First-principles data

HISS run on Al2CGa (#166) finished: calculated band gap = 0.00 eV